Computed values

Co2Au2Se5 [C2/m] by r²SCAN+rVV10 => mean atomic volume 21 Å³/atom